At the PBEsol level, a 2D sheet of Hf₄S₃Te₃Se₂ shows a vacuum work function of 5.03 eV.